DFT results

Sc2OsSi2 [No. 55], non-spin-polarized by DFT (r2SCAN) → ΔHf -0.87 eV/atom
CuZn6AlSe8 [No. 216] by r2SCAN+rVV10 → net magnetic moment μ 0.00 μB per atom
La3TaSe3S4 [No. 173] by DFT (r2SCAN) → volume per atom 26.8 A^3/atom
Ca3Sc8In3S16 [R-3m] by r2SCAN+rVV10 → E_surf for the lowest-energy termination of the most easily formed face 0.20 J/m^2
Mn2ZrF8·6H2O [No. 15] by r2SCAN+U+rVV10 → ΔHf -2.00 eV/atom
Ca9CdO10 [No. 65] by DFT (r2SCAN) → self-trapping energy of the hole polaron 0.14 eV, position of the hole polaron level relative to the valence band edge 0.93 eV
Au2HfIn [Fm-3m] by DFT (r2SCAN) → bulk modulus B 145 GPa
LaZr3N5 [No. 63], carriers: electrons by HSE06 with spin-orbit coupling where it matters, at 300 K → n-type DOS effective mass md* at the HSE06 level 0.48 m₀